Calculated properties

At the DFT (r2SCAN) level, RhNiRbS3 (space group P2_1/m) shows an average Bader charge of Rb of 0.82 e, an average Bader charge of Ni of 0.66 e, an average Bader charge of Rh of 0.60 e and an average Bader charge of S of -0.69 e.

At the DFT (r2SCAN) level, Ag6Mg5Ca (space group Immm) shows a hyperbolic spectral bandwidth Δ(ħω) of 0.00 eV and an average imaginary part of the interband relative permittivity (800–2500 nm) of 44.

According to DFT (r2SCAN), InPd4Mg5 (space group P4/mmm) has an average QTAIM atomic volume of Mg of 5.9 Å^3, an average QTAIM atomic volume of Pd of 27.0 Å^3 and an average QTAIM atomic volume of In of 32.9 Å^3.

At the DFT (r2SCAN) level, Y4PSe3 (space group Cmmm) shows a V/N of 23.8 Å^3/atom.

At the r2SCAN+rVV10 level, InTl3K2Cl6 (space group C2/m) shows an In quadrupolar coupling magnitude of 15.8 MHz and a highest pure quadrupole resonance frequency of indium of 2.60 MHz.

At the r2SCAN+rVV10 level, Ba2SiS (space group Cmcm) shows a stiffness coefficient c11 of 76.5 GPa, a stiffness coefficient c12 of 30.2 GPa, a stiffness coefficient c13 of 27.9 GPa, a stiffness coefficient c22 of 57.8 GPa, a stiffness coefficient c23 of 17.0 GPa and a stiffness coefficient c33 of 70.5 GPa.

At the r2SCAN+SOC level, Y2GeBr2 (space group R-3m) shows a VB spin splitting of 0.00 meV, a valence-band spin-splitting coefficient α of 0.00 eV Å, a conduction-band spin splitting of 0.00 meV and a k-linear conduction-band spin-splitting coefficient of 0.00 eV Å.

At the r2SCAN+rVV10 level, C5H10N2O5 (space group C2/c) shows an electric field gradient Vzz at N of -7.83 ×10²¹ V/m², a ηQ(N) of 0.33, a N quadrupolar coupling magnitude of 3.87 MHz and a highest pure quadrupole resonance frequency of nitrogen of 3.22 MHz.